{"formula": "SnSi3", "sg": "R3m", "case": "(11-20) surface, 4.1 Å film, hydrogen-capped", "xc": "DFT-PBEsol", "E_vac − E_CBM [eV]": 2.95}